Relaxed structures from a DFT study of MoO2Cl adsorbed on Si-terminated Mo3Si(110) precovered with 17.7 Si per nm²

They can include metastable forms and reference structures, such as a clean host or a free molecule. Learned potentials proposed many of the starting structures, and made any amorphous part.

A slab (ClMo49O2Si48), relaxed in rev-vdW-DF2 with the first 32 atoms held:
100
Lattice="11.9807 0 0 -3.9936 11.2955 0 0 0 25" pbc="T T F"
Si 5.99 0 6
Si 9.984 1.412 6
Si 1.997 2.824 6
Si 5.99 4.236 6
Si -1.997 5.648 6
Si 1.997 7.06 6
Si 5.99 8.472 6
Si -1.997 9.884 6
Mo 0.499 0.706 6.865
Mo 3.494 0.706 6.865
Mo -0.499 3.53 6.865
Mo 8.486 3.53 6.865
Mo 4.493 6.354 6.865
Mo 7.488 6.354 6.865
Mo 0.499 9.178 6.865
Mo 3.494 9.178 6.865
Mo 7.987 0.706 7.729
Mo 5.99 2.118 7.729
Mo 3.994 3.53 7.729
Mo 1.997 4.942 7.729
Mo 0 6.354 7.729
Mo -1.997 7.766 7.729
Mo 7.987 9.178 7.729
Mo 5.99 10.589 7.729
Mo 1.498 2.118 8.594
Mo 10.483 2.118 8.594
Mo 6.489 4.942 8.594
Mo 9.485 4.942 8.594
Mo 2.496 7.766 8.594
Mo 5.491 7.766 8.594
Mo -1.498 10.589 8.594
Mo 1.498 10.589 8.594
Si 3.995 5.645 9.437
Si 7.977 7.035 9.434
Si 0.007 0.022 9.464
Si 3.979 1.384 9.482
Si 7.997 2.838 9.459
Si -0.001 4.231 9.456
Si 0.008 8.497 9.47
Si 3.975 9.87 9.459
Mo 9.447 0.678 10.3
Mo 6.522 0.763 10.303
Mo 5.465 3.451 10.312
Mo 2.543 3.553 10.309
Mo 1.464 6.296 10.296
Mo -1.47 6.4 10.294
Mo -2.522 9.163 10.268
Mo 6.502 9.222 10.287
Mo 5.968 6.318 11.125
Mo 1.976 0.724 11.243
Mo -0.005 2.154 11.16
Mo 10.001 3.567 11.174
Mo 7.991 4.913 11.182
Mo 3.988 7.724 11.184
Mo 1.986 9.157 11.176
Mo -0.018 10.605 11.247
Mo 8.387 7.7 12.029
Mo 3.522 5.024 12.139
Mo -0.486 7.816 12.137
Mo 4.457 10.44 12.131
Mo 7.535 10.684 12.131
Mo 7.652 2.135 12.243
Mo 0.463 4.867 12.192
Mo 4.463 2.079 12.293
Si 6.114 0.075 12.69
Si 10.018 1.276 12.708
Si 1.971 2.896 12.745
Si 5.947 4.119 12.723
Si 1.864 7.028 12.682
Si 6.08 8.527 12.729
Si -2.113 9.707 12.742
Si -1.944 5.817 12.766
Si 7.322 6.014 13.427
Si 0.716 9.549 13.494
Si -0.878 3.174 13.575
Si 4.902 6.539 13.603
Si 3.228 8.916 13.585
Si 3.268 0.416 13.675
Si 8.729 3.849 13.725
Si 0.761 0.868 13.751
Si 6.145 10.385 14.322
Si 8.337 0.628 14.369
Si 6.095 1.895 14.401
Si 2.349 5.418 14.373
Si 3.704 3.392 14.452
Si 8.7 7.891 14.569
Si 0.333 4.512 15.05
Si -2.556 10.16 15.099
Si 5.859 4.09 15.215
Si 0.147 8.061 15.219
Si 2.208 10.903 15.222
Si -1.313 6.232 15.302
Si 1.642 2.46 15.385
Si 2.536 7.576 15.44
Si 5.734 8.094 15.412
Mo 8.344 5.531 15.606
O 7.372 7.554 15.693
Si -0.199 10.448 15.756
O 6.538 4.92 16.42
Cl 9.271 3.594 16.689

A slab (ClMo49O2Si48), relaxed in rev-vdW-DF2 with the first 32 atoms held:
100
Lattice="11.9807 0 0 -3.9936 11.2955 0 0 0 25" pbc="T T F"
Si 5.99 0 6
Si 9.984 1.412 6
Si 1.997 2.824 6
Si 5.99 4.236 6
Si -1.997 5.648 6
Si 1.997 7.06 6
Si 5.99 8.472 6
Si -1.997 9.884 6
Mo 0.499 0.706 6.865
Mo 3.494 0.706 6.865
Mo -0.499 3.53 6.865
Mo 8.486 3.53 6.865
Mo 4.493 6.354 6.865
Mo 7.488 6.354 6.865
Mo 0.499 9.178 6.865
Mo 3.494 9.178 6.865
Mo 7.987 0.706 7.729
Mo 5.99 2.118 7.729
Mo 3.994 3.53 7.729
Mo 1.997 4.942 7.729
Mo 0 6.354 7.729
Mo -1.997 7.766 7.729
Mo 7.987 9.178 7.729
Mo 5.99 10.589 7.729
Mo 1.498 2.118 8.594
Mo 10.483 2.118 8.594
Mo 6.489 4.942 8.594
Mo 9.485 4.942 8.594
Mo 2.496 7.766 8.594
Mo 5.491 7.766 8.594
Mo -1.498 10.589 8.594
Mo 1.498 10.589 8.594
Si -0.009 4.232 9.432
Si 0.013 0.009 9.459
Si 3.976 1.403 9.468
Si 8 2.857 9.454
Si 4.006 5.659 9.46
Si 7.981 7.048 9.47
Si 0.014 8.496 9.47
Si 3.989 9.859 9.452
Mo 9.457 0.64 10.277
Mo 6.539 0.763 10.266
Mo 5.463 3.479 10.295
Mo 2.53 3.576 10.301
Mo 1.457 6.297 10.278
Mo -1.459 6.437 10.298
Mo -2.544 9.136 10.325
Mo 6.531 9.217 10.319
Mo 0.03 2.146 11.143
Mo 10.015 3.558 11.142
Mo 1.988 0.689 11.21
Mo 8.008 4.969 11.22
Mo 6.005 6.334 11.185
Mo 4.001 7.756 11.183
Mo 2.018 9.192 11.195
Mo -0.002 10.601 11.178
Mo 7.594 2.193 12.132
Mo 4.42 2.058 12.21
Mo 0.483 4.843 12.168
Mo 3.54 5.029 12.162
Mo -0.447 7.856 12.169
Mo 4.485 10.504 12.191
Mo 7.539 10.694 12.199
Mo 8.441 7.738 12.263
Si 6.086 0.135 12.645
Si 9.969 1.335 12.607
Si -1.882 5.722 12.634
Si 1.893 6.996 12.627
Si 2.026 2.898 12.744
Si 5.919 4.125 12.733
Si 6.066 8.501 12.695
Si -2.028 9.786 12.74
Si 0.765 9.636 13.477
Si 3.229 0.42 13.611
Si 0.52 1.183 13.645
Si -0.967 3.196 13.597
Si 4.736 6.629 13.603
Si 3.283 8.857 13.602
Si 8.629 3.879 13.672
Si 7.169 5.978 13.667
Si 8.063 0.798 14.241
Si 2.107 5.249 14.345
Si 5.996 2.102 14.369
Si 3.891 3.577 14.406
Si 6.146 10.499 14.394
Si 8.321 9.495 14.552
Si -1.654 6.52 14.789
Si -0.253 8.326 15.119
Si 0.011 4.587 15.151
Si 1.988 7.509 15.201
Si 1.897 11.086 15.199
O 9.406 0.58 15.346
Si 1.74 2.575 15.329
Si 6.038 4.327 15.358
Si 8.115 7.296 15.359
Si -1.573 10.445 15.501
Mo 4.143 10.046 15.723
Si 4.841 7.627 15.819
O 3.152 7.945 16.354
Cl 4.438 10.294 17.988

A slab (ClMo49O2Si48), relaxed in rev-vdW-DF2 with the first 32 atoms held:
100
Lattice="11.9807 0 0 -3.9936 11.2955 0 0 0 25" pbc="T T F"
Si 5.99 0 6
Si 9.984 1.412 6
Si 1.997 2.824 6
Si 5.99 4.236 6
Si -1.997 5.648 6
Si 1.997 7.06 6
Si 5.99 8.472 6
Si -1.997 9.884 6
Mo 0.499 0.706 6.865
Mo 3.494 0.706 6.865
Mo -0.499 3.53 6.865
Mo 8.486 3.53 6.865
Mo 4.493 6.354 6.865
Mo 7.488 6.354 6.865
Mo 0.499 9.178 6.865
Mo 3.494 9.178 6.865
Mo 7.987 0.706 7.729
Mo 5.99 2.118 7.729
Mo 3.994 3.53 7.729
Mo 1.997 4.942 7.729
Mo 0 6.354 7.729
Mo -1.997 7.766 7.729
Mo 7.987 9.178 7.729
Mo 5.99 10.589 7.729
Mo 1.498 2.118 8.594
Mo 10.483 2.118 8.594
Mo 6.489 4.942 8.594
Mo 9.485 4.942 8.594
Mo 2.496 7.766 8.594
Mo 5.491 7.766 8.594
Mo -1.498 10.589 8.594
Mo 1.498 10.589 8.594
Si 7.988 2.824 9.437
Si -0.002 4.238 9.425
Si 7.981 7.04 9.428
Si 0.01 0.009 9.47
Si 3.974 1.381 9.482
Si 4.005 5.653 9.451
Si 0.01 8.489 9.478
Si 3.967 9.864 9.465
Mo 6.519 0.747 10.295
Mo 9.451 0.656 10.291
Mo 5.457 3.459 10.292
Mo 2.547 3.567 10.31
Mo 1.478 6.312 10.306
Mo -1.457 6.418 10.296
Mo -2.517 9.156 10.303
Mo 6.512 9.23 10.288
Mo 0.011 2.145 11.126
Mo 9.979 3.509 11.133
Mo 7.972 4.883 11.148
Mo 1.978 0.721 11.241
Mo 5.995 6.335 11.157
Mo 4 7.75 11.188
Mo 1.972 9.12 11.239
Mo -0.029 10.576 11.248
Mo 8.378 7.64 12.003
Mo 0.412 4.824 12.066
Mo 4.441 10.478 12.118
Mo 4.483 2.029 12.191
Mo 7.578 2.159 12.242
Mo 3.592 5.039 12.167
Mo 7.522 10.695 12.193
Mo -0.527 7.829 12.274
Si -1.953 5.706 12.635
Si 6.098 0.084 12.703
Si 9.938 1.318 12.698
Si 5.886 4.156 12.702
Si 6.155 8.568 12.728
Si 2.13 3.019 12.77
Si 1.806 6.869 12.765
Si -2.171 9.684 12.791
Si 3.149 0.483 13.546
Si 7.336 5.916 13.533
Si 4.764 6.812 13.543
Si 0.791 9.559 13.514
Si 0.543 1.251 13.562
Si -0.871 3.251 13.609
Si 3.316 8.842 13.598
Si 8.766 3.819 13.682
Si 8.048 0.651 14.366
Si 6.043 2.421 14.357
Si 5.871 10.392 14.408
Si 8.303 7.859 14.628
Si 4.013 4.81 14.712
Si 0.456 4.959 14.748
Si 8.327 10.328 14.733
Si -1.531 6.515 14.845
Si 2.357 6.469 15.051
Si 1.747 2.822 15.207
Si -0.263 8.415 15.24
Si 1.898 11.196 15.212
Si 5.884 8.085 15.326
Si 6.33 4.631 15.369
Si -1.409 10.489 15.515
O 3.316 3.526 15.615
Mo 4.023 1.508 15.719
Si 2.126 8.819 15.772
O 3.178 0.034 16.795
Cl 5.032 2.249 17.721

A slab (ClMo49O2Si48), relaxed in rev-vdW-DF2 with the first 32 atoms held:
100
Lattice="11.9807 0 0 -3.9936 11.2955 0 0 0 25" pbc="T T F"
Si 5.99 0 6
Si 9.984 1.412 6
Si 1.997 2.824 6
Si 5.99 4.236 6
Si -1.997 5.648 6
Si 1.997 7.06 6
Si 5.99 8.472 6
Si -1.997 9.884 6
Mo 0.499 0.706 6.865
Mo 3.494 0.706 6.865
Mo -0.499 3.53 6.865
Mo 8.486 3.53 6.865
Mo 4.493 6.354 6.865
Mo 7.488 6.354 6.865
Mo 0.499 9.178 6.865
Mo 3.494 9.178 6.865
Mo 7.987 0.706 7.729
Mo 5.99 2.118 7.729
Mo 3.994 3.53 7.729
Mo 1.997 4.942 7.729
Mo 0 6.354 7.729
Mo -1.997 7.766 7.729
Mo 7.987 9.178 7.729
Mo 5.99 10.589 7.729
Mo 1.498 2.118 8.594
Mo 10.483 2.118 8.594
Mo 6.489 4.942 8.594
Mo 9.485 4.942 8.594
Mo 2.496 7.766 8.594
Mo 5.491 7.766 8.594
Mo -1.498 10.589 8.594
Mo 1.498 10.589 8.594
Si -0.008 4.232 9.438
Si 3.991 9.858 9.45
Si 0.008 0.012 9.459
Si 3.976 1.404 9.462
Si 8.001 2.855 9.462
Si 4.01 5.662 9.461
Si 7.975 7.046 9.475
Si 0.014 8.494 9.459
Mo 9.451 0.646 10.282
Mo 6.535 0.768 10.272
Mo 5.458 3.479 10.297
Mo 2.531 3.576 10.298
Mo 1.466 6.29 10.279
Mo -1.461 6.423 10.286
Mo -2.549 9.139 10.309
Mo 6.522 9.22 10.311
Mo 0.022 2.153 11.149
Mo 1.98 0.695 11.211
Mo 10.015 3.579 11.165
Mo 8.007 4.968 11.227
Mo 5.997 6.346 11.221
Mo 3.991 7.757 11.206
Mo 2.018 9.211 11.164
Mo 0.001 10.617 11.166
Mo -0.433 7.882 12.097
Mo 4.417 2.052 12.22
Mo 7.589 2.181 12.156
Mo 0.473 4.862 12.185
Mo 3.519 5.013 12.163
Mo 8.447 7.745 12.218
Mo 4.475 10.506 12.195
Mo 7.534 10.682 12.197
Si 9.961 1.329 12.609
Si 1.872 7.01 12.624
Si 6.079 0.13 12.663
Si 2.016 2.914 12.748
Si 5.902 4.112 12.728
Si -1.874 5.801 12.675
Si 6.082 8.51 12.726
Si -2.005 9.784 12.709
Si 0.793 9.591 13.467
Si 3.237 0.407 13.628
Si 0.549 1.146 13.617
Si -0.922 3.168 13.582
Si 7.272 5.877 13.605
Si 4.759 6.546 13.601
Si 3.284 8.799 13.556
Si 8.695 3.82 13.66
Si 8.071 0.745 14.295
Si 6.016 2.126 14.378
Si 3.867 3.559 14.419
Si 2.17 5.348 14.386
Si 6.148 10.508 14.401
Si 8.376 9.551 14.507
Si -0.358 8.176 14.944
Si -1.631 6.215 14.965
Si 0.15 4.456 15.167
Si 8.106 7.331 15.249
Si 5.686 8.114 15.153
Si 1.872 11.107 15.192
O 9.473 0.525 15.348
Si 1.764 2.457 15.317
Si 1.952 7.624 15.288
Si 6.021 4.348 15.364
Si -1.486 10.337 15.496
Mo 4.045 9.911 15.758
O 2.854 8.318 16.436
Cl 4.533 10.243 17.981
